Compound, Symmetry, System, Method, Remark, Result
the reaction O2* → 2 O* on Ir(100), -, -, rev-vdW-DF2, it probably has a faster way to split, "dTS(O–O) of the breaking bond 1.61 Å; ν_imag of the transition state (magnitude, slab frozen) 447 1/cm; Q_ads^TS (Bader, net) -0.82 e; ΔZPE‡ (forward) -0.03 eV"
N vacancy close to the Al₀.₂₅Ga₀.₇₅N(0001)/Al₂O₃ interface, -, "6.1 Å into the Al0.25Ga0.75N from interface 2, the N face, (000-1), of Al0.25Ga0.75N against Al2O3, at a site bonded to 1 Al + 3 Ga", HSE06, one site in one model, "closest Ga–Ga distance across the vacancy at charge +2 3.52 Å; largest Hirshfeld atomic magnetic moment, on Ga, in charge state +2 0.16 μ_B"
4H-SiC, -, "carbon vacancy complexed with a hydrogen interstitial, on the quasi-cubic site of C, net spin 0 μB at charge +1 and 1 μB at charge 0", HISS, such values missed their lab check, FWHM at 0 K of the luminescence from electron capture by a centre of charge +1 0.39 eV; PL band width W(0 K) for hole capture by the 0 state 0.39 eV
amorphous-phase GeO₂, -, "one N2 molecule, at one cell's bottleneck, in a ring of 11 Ge and 11 O atoms, centred 1.72 Å from the nearest atom of the undisturbed glass, closest contact N to O 2.57 Å, at the transition state", r2SCAN+rVV10, "a learned potential made the glass; the top is approximate, as no saddle converged", net charge of the molecule from Bader analysis -0.03 e; molecular bond distance d_mol 1.114 Å; maximum displacement d_max of any glass atom 1.29 Å; strain energy of the glass network 0.84 eV
alpha-Al₂O₃, #167, "substitutional magnesium on the aluminum site complexed with substitutional silicon on the aluminum site, charge -1, spin 1/2, about C1 symmetry, nucleus: O with 1 Si at 1.73 Å and 3 Al at 1.89 to 2.09 Å, 1.73 Å from the atom with the most spin", r2SCAN on HSE06 geometries, "this charge is never the stable one; the sign means little, as η is near 1", quadrupolar coupling constant χ of oxygen-17 -2.81 MHz
a Si dangling bond (backed by three Si) near the interface of HfO2 on Si(001), -, "0.6 Å into the Si from interface 1, the upper (001) face of Si against HfO2, total charge 0, reaction: Si-F + H2O → Si-OH + HF", HISS, one path at one site in one model; the bonds that change differ from those named; an end point may not be fully relaxed; not checked against measurements, E(initial) w.r.t. isolated passivated site (q = 0) + gas-phase H₂O -0.07 eV
a-InGaZnO (In:Ga:Zn = 1:4:1), -, "O atom (bonded to 2 Ga and 1 Zn at 1.87 to 2.00 Å), defect-free, quenched sample 4", LAK on r2SCAN geometries, such values missed their lab check; a learned potential made the glass, C_Q (e²qQ/h) of ¹⁷O 4.90 MHz
elementary step MoCl₃* → MoCl₂* + Cl* on the Si-terminated (110) surface of Mo₃Si at a preadsorbed Si coverage of 17.7 nm⁻², -, 1.35 nm² cell, rev-vdW-DF2, this method missed its lab check on clean surfaces' barriers; the surface itself rearranges; an adsorbed state may be short-lived; the search may have missed a lower arrangement of the layer, activation barrier relative to the adsorbed reactant 0.15 eV; reverse activation energy relative to the separately adsorbed products 0.85 eV
gaseous BMe2(NHtBu), -, name: (tert-butylamino)dimethylborane, binary-encounter-Bethe (BEB) theory on G0W0 levels//ωB97X-D3(BJ), not checked against measurements, Maxwellian EII rate coefficient at kT_e = 2 eV 3.9e-16 m³/s; Maxwellian EII rate coefficient at kT_e = 3 eV 3.7e-15 m³/s; Maxwellian EII rate coefficient at kT_e = 5 eV 2.7e-14 m³/s; Maxwellian EII rate coefficient at kT_e = 10 eV 1.5e-13 m³/s
anatase TiO2 with 2 Mg for Ti and 4 Sb for Ti in 12 formula units, -, "lowest arrangement found, stress-free", PBEsol, the same calculation in r2SCAN+rVV10 missed its lab check; these methods wrongly put other TiO2 phases below rutile, energy relative to rutile 65.6 meV per formula unit
BAs (F-43m) with Si on 3.12% of the B sites (1.1×10²¹ cm⁻³), -, "periodic array of neutral dopants, at the undoped r2SCAN lattice, no spin-orbit coupling", TASK on r2SCAN geometries, not checked against measurements, Fermi level position above the CBM 0.305 eV
Cu diffusion along the Σ7 (321)[-111] symmetric tilt grain boundary in fcc Rh, -, -, PBEsol, the same calculation in r2SCAN missed its lab check; may depend on the cell's width, "minimum activation energy over directions, referenced to bulk diffusion -1.73 eV; effective boundary activation energy with segregation, Qgb + E_seg, minus the bulk activation energy (lowest-Q direction) -1.99 eV"